{"compound": "beta-TaNO", "system": "(010)-plane biaxial strain: +1.6%, cell clamped out of plane", "method": "LDA", "mean distance to the nearest neighbour [Å]": 2.026, "shortest distance from N to its first shell of neighbours [Å]": 2.055, "longest distance from N to its first shell of neighbours [Å]": 2.172}